Computed values

According to r2SCAN+rVV10, ScIn3Ti2Se10 (#12) has a formation enthalpy of -1.03 eV per atom.
At the r2SCAN+rVV10, from the Fermi surface level, CuZn2Ga (#25) shows a mean plasma energy ħω_p of 7.94 eV.
At the r2SCAN, of the electrons alone, at long wavelengths level, CdZn3S4 (#215) shows a Δn of 0.000 and an optical refractive index of 2.337.
According to hybrid DFT (HSE06), (OF2)(PF5) (P21) has a calculated minimum direct energy gap of 5.92 eV.